## MoCp2Cl2 adsorbed on Mo(110) precovered with 24.0 B per nm², surface cell area 1.75 nm²
r2SCAN+rVV10//rev-vdW-DF2 results
remark: the same calculation in rev-vdW-DF2 missed its lab check on clean surfaces; the search may have missed a lower arrangement of the layer
E_ads (negative if bound): -2.12 eV

## NH2 adsorbed on bare NiO(100), coverage 0.73 per nm², intact
r2SCAN+rVV10 results
remark: not checked against measurements; no Hubbard U
adsorption energy E_ads (negative = exothermic): -1.42 eV

## BCl₃ adsorbed at the bare (001) face of monoclinic ZrO₂, molecular adsorbate, areal density 0.93 nm⁻²
ωB97M-V//r2SCAN+rVV10 results
remark: not checked against measurements; the surface is metastable, as it has a lower form; at best metastable, as a reacted form is lower in r2SCAN+rVV10; a bond of the surface opens
adsorption energy E_ads (negative = exothermic): -3.20 eV

## W(NtBu)2(NMe2)2 adsorbed on bare β-Si3N4(0001), molecular adsorbate, areal density 0.67 nm⁻²
ωB97M-V//r2SCAN+rVV10 results
remark: not checked against measurements; partly dissociated, with a bond stretched by over 18%; the surface is metastable, as it has a lower form
adsorption energy E_ads (negative = exothermic): -6.11 eV

## Cu(hfac)(vtms) adsorbed on Al-terminated θ-CuAl2(001) precovered with 13.7 H per nm², 1.83 nm² cell, hfac: hexafluoroacetylacetonate, vtms: vinyltrimethylsilane, SiC5H12
optB88-vdW//rev-vdW-DF2 results
remark: the same calculation in rev-vdW-DF2 missed its lab check on clean surfaces; the surface itself rearranges; the layer rearranges into a higher form than its reference, and a lower one may exist; it may split as it lands; may include a further rebuilding of the surface
E_ads (negative if bound): -3.14 eV

## atomic chlorine adsorbed on the Si-terminated (110) surface of Mo₃Si with 14.8 preadsorbed fluorine atoms per nm², surface cell area 1.35 nm²
rev-vdW-DF2 results
remark: this method missed its lab check on clean surfaces; the surface itself rearranges; the layer has a lower arrangement that the search missed; may include a further rebuilding of the surface
E_ads (negative if bound): -3.23 eV

## SiH₃(NiPr₂) on unpassivated, bare Al(111), molecular adsorbate, areal density 0.91 nm⁻²
r2SCAN+rVV10 results
remark: this method missed its lab check
adsorption energy E_ads (negative = exothermic): -0.53 eV

## atomic I on mixed-terminated (Al/Ni) NiAl(110) pre-dosed with 7.5 I per nm², surface cell area 0.94 nm²
rev-vdW-DF2 results
remark: this method missed its lab check on clean surfaces; the layer rearranges into a higher form than its reference, and a lower one may exist
E_ads (negative if bound): -1.64 eV
change in E_ads with respect to the pristine surface (positive = less strongly bound): 1.09 eV

## SiCl3OC(CH3)(CHC(CH3)(O)) adsorbed on Ni/Si-terminated NiSi(010) (axes b < a < c)
RPBE//rev-vdW-DF2 results
remark: the same calculation in rev-vdW-DF2 missed its lab check; a lower, chelated state may have been missed; may include a sideways shift of the top layer, which this method favours
E_ads (negative if bound): -0.35 eV
formation energy with respect to gaseous CH₄, H₂O, SiH₄, HCl and H₂: 3.70 eV

## AlI(N(CH₃)₂)2 adsorbed on the Al-terminated (110) surface of D0₂₃ ZrAl₃
r2SCAN+rVV10//rev-vdW-DF2 results
remark: the same calculation in rev-vdW-DF2 missed its lab check; some starts fell apart, so it may be short-lived
E_ads (negative if bound): -3.26 eV
E_form (ref. Al(s), CH₄(g), NH₃(g), HI(g), H₂(g)): -0.52 eV

## B₂H₆ on amorphous HfO₂ with fluorine at 6.7 per nm², molecular adsorbate, areal density 0.84 nm⁻²
ωB97M-V//r2SCAN+rVV10 results
remark: not checked against measurements; one small patch, and a learned potential made the glass; the surface is metastable, as it has a lower form
adsorption energy E_ads (negative = exothermic): -0.60 eV

## SiH3CH3 adsorbed on Si-terminated MnP-type RhSi(011) (axes b < a < c) precovered with 4.4 CH2CHCH2 per nm², surface cell area 1.58 nm²
RPBE//rev-vdW-DF2 results
remark: the same calculation in rev-vdW-DF2 missed its lab check on clean surfaces
E_ads (negative if bound): 0.16 eV

## W(NtBu)2(NMe2)2 adsorbed on hydroxylated bixbyite In2O3(111), with 3.4 bridging OH per nm², molecular adsorbate, areal density 0.56 nm⁻²
RPBE-D3//r2SCAN+rVV10 results
remark: not checked against measurements; a bond of the surface opens
adsorption energy E_ads (negative = exothermic): -1.27 eV

## CH₃ on CO/Ir(211) at a precoverage of 9.1 CO/nm², surface cell area 1.09 nm²
rev-vdW-DF2 results
remark: this method missed its lab check on clean surfaces
E_ads (negative if bound): -1.86 eV
change in E_ads with respect to the pristine surface (positive = less strongly bound): 0.85 eV

## NO adsorbate on the Ru(0001) slab with a pre-existing adlayer of 1.9 Cp rings/nm², surface cell area 1.59 nm²
r2SCAN+rVV10//rev-vdW-DF2 results
remark: the same calculation in rev-vdW-DF2 missed its lab check on clean surfaces
E_ads (negative if bound): -3.04 eV

## trifluoroacetylacetone (enol) adsorbed on Si(111), with one H on each top Si atom, molecular adsorbate, areal density 0.87 nm⁻²
rev-vdW-DF2//r2SCAN+rVV10 results
remark: not checked against measurements; at best metastable, as a reacted form is lower in r2SCAN+rVV10
adsorption energy E_ads (negative = exothermic): -0.36 eV

## SiH₃N(CH₃)₂ on the Ni-terminated (100) surface of δ-Ni₂Si (axes b < a < c) bearing 5.7 Cl atoms per nm², surface cell area 1.05 nm²
optB88-vdW//rev-vdW-DF2 results
remark: the same calculation in rev-vdW-DF2 missed its lab check on clean surfaces; the layer rearranges into a higher form than its reference, and a lower one may exist; it may split as it lands
E_ads (negative if bound): -1.70 eV

## SiH(NMe2)3 adsorbed on GaN(0001), with NH2 on three in four of the top Ga atoms and NH3 on the rest, molecular adsorbate, areal density 0.95 nm⁻²
ωB97M-V//r2SCAN+rVV10 results
remark: not checked against measurements; the slab has an unscreened polarization field
adsorption energy E_ads (negative = exothermic): -0.70 eV

## CO on the Si-terminated tetragonal WSi₂(112) surface at an initial O coverage of 12.9 atoms/nm², surface cell area 1.24 nm²
optB88-vdW//rev-vdW-DF2 results
remark: the same calculation in rev-vdW-DF2 missed its lab check on clean surfaces; the surface itself rearranges; may include a further rebuilding of the surface
E_ads (negative if bound): -1.06 eV
change in E_ads with respect to the pristine surface (positive = less strongly bound): -0.23 eV

## dicobalt hexacarbonyl tert-butylacetylene adsorbed on fluorinated bixbyite Y2O3(111), with 3.1 bridging F per nm², coverage 0.52 per nm², intact
RPBE-D3//r2SCAN+rVV10 results
remark: not checked against measurements; a bond of the surface opens
adsorption energy E_ads (negative = exothermic): -0.71 eV

## ZrCl4 adsorbed on α-quartz SiO2(10-10) with 7.6 vicinal silanols per nm², coverage 0.76 per nm², intact
RPBE-D3//r2SCAN+rVV10 results
remark: the same calculation in r2SCAN+rVV10 missed its lab check
adsorption energy E_ads (negative = exothermic): -0.72 eV

## Si-precovered (13.7 adatoms/nm²) mixed Co/Si termination of CoSi(100) with one I adatom added, surface cell area 1.17 nm²
optB88-vdW//rev-vdW-DF2 results
remark: the same calculation in rev-vdW-DF2 missed its lab check on clean surfaces
E_ads (negative if bound): -2.69 eV
change in E_ads with respect to the pristine surface (positive = less strongly bound): 0.00 eV

## Cu(P(CH3)3)(acac) adsorbed on Al/Cu-terminated η2-CuAl(001) (axes b < c < a), acac: acetylacetonate
optB88-vdW//rev-vdW-DF2 results
remark: the same calculation in rev-vdW-DF2 missed its lab check
E_ads (negative if bound): -3.49 eV
E_form (ref. Cu(s), CH₄(g), H₂O(g), PH₃(g), H₂(g)): 3.34 eV

## AlFI₂* on Al-terminated Ni₂Al₃(101̄1)
RPBE//rev-vdW-DF2 results
remark: the same calculation in rev-vdW-DF2 missed its lab check
E_ads (negative if bound): -1.95 eV
formation energy ΔE_f with respect to solid aluminum and gaseous HF, HI and H₂: -4.91 eV

## SiCl4 adsorbed on Si-terminated NbSi2(10-12) precovered with 6.5 CH3 per nm², 1.53 nm² cell
RPBE//rev-vdW-DF2 results
remark: the same calculation in rev-vdW-DF2 missed its lab check on clean surfaces; the surface itself rearranges; may include a further rebuilding of the surface
E_ads (negative if bound): 0.21 eV
change in E_ads with respect to the pristine surface (positive = less strongly bound): -0.01 eV

## InMe3 adsorbed on fluorinated wurtzite ZnO(0001), with 5.6 bridging F per nm², molecular adsorbate, areal density 0.92 nm⁻²
HSE06-D3//r2SCAN+rVV10 results
remark: not checked against measurements; the slab has an unscreened polarization field; at best metastable, as a reacted form is lower in r2SCAN+rVV10; a bond of the surface opens
adsorption energy E_ads (negative = exothermic): -1.42 eV

## Rh(acac)(cod) adsorbed on Rh(211) precovered with 11.2 B per nm², 1.78 nm² cell, acac: acetylacetonate, cod: 1,5-cyclooctadiene
RPBE//rev-vdW-DF2 results
remark: the same calculation in rev-vdW-DF2 missed its lab check on clean surfaces; the surface itself rearranges
E_ads (negative if bound): 0.12 eV

## monatomic fluorine adsorbed on the (110) facet of RhAl terminated by both Al and Rh after uptake of 7.9 carbon adatoms per square nanometer, surface cell area 1.01 nm²
RPBE//rev-vdW-DF2 results
remark: the same calculation in rev-vdW-DF2 missed its lab check on clean surfaces; the surface itself rearranges; the layer rearranges into a higher form than its reference, and a lower one may exist; an adsorbed state may be short-lived; the layer has a lower arrangement that the search missed; may include a further rebuilding of the surface; the layer is metastable
E_ads (negative if bound): -5.54 eV
change in E_ads with respect to the pristine surface (positive = less strongly bound): -1.24 eV

## CH₃ on the Si-terminated tetragonal MoSi₂(112) surface at an initial I coverage of 5.6 atoms/nm², surface cell area 1.24 nm²
r2SCAN+rVV10//rev-vdW-DF2 results
remark: the same calculation in rev-vdW-DF2 missed its lab check on clean surfaces; the surface itself rearranges; the search may have missed a lower arrangement of the layer
E_ads (negative if bound): -2.02 eV
change in E_ads with respect to the pristine surface (positive = less strongly bound): 0.78 eV

## atomic Cl coadsorbed with a pre-existing N(CH₃)₂ adlayer (3.5 nm⁻²) on Si-terminated NiSi₂(111), surface cell area 1.15 nm²
RPBE//rev-vdW-DF2 results
remark: the same calculation in rev-vdW-DF2 missed its lab check on clean surfaces
E_ads (negative if bound): -2.86 eV
change in E_ads with respect to the pristine surface (positive = less strongly bound): 0.35 eV

## SiFI₃* on Si-terminated ZrSi₂(021) (c < a < b)
RPBE//rev-vdW-DF2 results
remark: the same calculation in rev-vdW-DF2 missed its lab check; some starts fell apart, so it may be short-lived
E_ads (negative if bound): 0.19 eV
ΔE_f [HF(g)/SiH₄(g)/HI(g)/H₂(g) reference]: -2.62 eV

## Ti(CH3)2Cp2 adsorbed on Si-terminated C54-TiSi2(111) precovered with 2.8 (Cp) per nm², surface cell area 1.82 nm²
optB88-vdW//rev-vdW-DF2 results
remark: the same calculation in rev-vdW-DF2 missed its lab check on clean surfaces
E_ads (negative if bound): -0.96 eV
change in E_ads with respect to the pristine surface (positive = less strongly bound): -0.15 eV